crystal  symmetry  system  theory  remark  E_surf [J m-2]  experiment
Ti2CoCu  P21/m  (010) surface, 4.5 Å film  PBEsol  doubtful: it includes the strain energy of another functional's geometry  2.57  -
AlBNP  No. 156  (112̄0) surface, t_film = 9.5 Å  PBE  -  1.22  -
Mo  Im-3m  (110) surface, 15.4 Å film  PBE  doubtful: it includes the strain energy of another functional's geometry  2.99  Mo (Im-3m): mean surface energy 1.96 J/m² (solid-vapor, at the melting point)
NiAg  No. 187  (112̄0) surface, t_film = 8.1 Å  EAM (force field)  -  1.16  -
C49-TiSi₂  -  (110) surface, t_film = 10.3 Å  PBE  -  1.83  -
B2 ZrOs  -  (110) surface, t_film = 9.3 Å  PET-MAD-S 1.6 (machine-learned potential)  -  2.61  -
WMo2Si6  C222  (001) surface, 6.6 Å film  r2SCAN  -  2.10  -
Ga₂AlAs₃  No. 156  (112̄0) surface, t_film = 6.1 Å  r2SCAN  doubtful: it includes the strain energy of another functional's geometry  0.81  -